Computed values

Compound, Space group, System, Functional, Result
In4N3As, Amm2, "(010) biaxial strain, ε = -1%", PET-OMAD-S (machine-learned potential), "energy relative to the unstrained cell 1.814 meV/atom; mean in-plane stress, positive in tension -1.542 GPa"
Sr3ZrTi2O9, P4/mmm, "(110) biaxial strain, ε = +1%", GGA-PBEsol, "energy relative to the unstrained cell 2.463 meV/atom; mean in-plane stress, positive in tension 3.333 GPa"
cubic Na3SbSe4, I-43m, "+2.4% biaxial strain in the (001) plane, other dimensions held", SevenNet-0 (machine-learned potential), "energy relative to the unstrained cell 4.021 meV/atom; mean in-plane stress, positive in tension 0.936 GPa"
InGa5P3As3, Pm, "-4.5% [100] uniaxial strain, lateral dimensions fixed", MACE-MPA-0 (machine-learned potential), "energy relative to the unstrained cell 19.69 meV/atom; uniaxial stress, positive in tension -6.207 GPa"